formula & system & functional & remark & Bader charge of W (ground state) [e] & Bader charge of W (with the core hole, counting its charge) [e] \\
\hline
adsorbate-free W (110) facet & surface W atom (bonded to 10 W, and to Cl of the adsorbate; level with the adsorbate-free surface's top heavy atom; one of 2 alike) beside the adsorbed product of the step TiCl4 → TiCl3* + Cl*, coverage 0.88 per nm² & r²SCAN on r²SCAN+rVV10 geometries & the product may have lower forms & 0.10 & -0.46 \\